DFT results

According to GGA-PBEsol, Co₅Ni₄Cu₂Ag in Cm, no. 8 has a ρ of 9.526 g/cc, a mean distance to the closest neighbouring atom of 2.424 Å, an a-axis lattice constant of 9.313 Å, a b-axis lattice constant of 2.507 Å, a c-axis lattice parameter of 11.85 Å and a β (conventional cell) of 105.6 °.
According to OFR2, MoPt3 in P4/mmm has a D(E) averaged from about 0.4 eV below to about 0.4 eV above EF of 0.820 states/eV per atom.